Q: What does HSE06 ΔSCF on r²SCAN+rVV10 geometries give for a surface Si atom (bonded to 4 N; 0.6 Å below the adsorbate-free surface's top heavy atom) beside reacted WF6 (split into F4W (on N and Si) and 2 × F (on Si)) on pristine (0001) facet of β-phase Si3N4 (coverage 0.67 per nm²) (remark: its lab check passed, but had no case like this; the surface is metastable, as it has a lower form; other products may be lower)?
A: The Si 2p3/2 XPS binding energy referred to the vacuum level of the surface before adsorption and calibrated to a single measured peak is 107.72 eV and the Si 2p3/2 BE shift from the substrate signal is 0.91 eV.